## O-deficient site (V_O) with 2 F added, close to the a-HfO₂/a-InGa₃Zn₂O₈ interface, 5.8 Å deep in a-HfO₂, measured from interface 1
HSE06 results
remark: one site in one model; a lower structure may be missing; not checked against measurements
binding energy (positive if bound) relative to 2 separate atoms of interstitial F 4.0 Å into the amorphous HfO₂, Fermi level at the VBM of amorphous InGa₃Zn₂O₈: -4.44 eV
E_b (positive = bound) vs. 2 isolated interstitial F atoms 4.0 Å into a-HfO₂, E_F at midgap of a-InGa₃Zn₂O₈: 1.28 eV
binding energy, positive = bound, referenced to 2 separate F interstitial atoms 4.0 Å into the amorphous HfO₂, at E_F = E_C(a-InGa₃Zn₂O₈): 1.64 eV